First-principles data

Q: What does PBEsol on HSE06 geometries give for Mn on Ga's site in zinc-blende GaAs (F-43m) (charge -1, spin 5/2, about Td symmetry)?
A: The net spin on all the As atoms is 0.35 electrons, the net spin on all the Ga atoms is 0.27 electrons and the net spin on all the Mn atoms is 4.38 electrons.

Task: estimate the PBEsol on HSE06 geometries result for As on N's site next to Sc on Ga's site in wurtzite GaN (P63mc) (charge +2, spin 1, about Cs symmetry).
Answer: net spin on all the As atoms 0.61 electrons, net spin on all the Ga atoms 0.22 electrons, net spin on all the N atoms 1.16 electrons and net spin on all the Sc atoms 0.01 electrons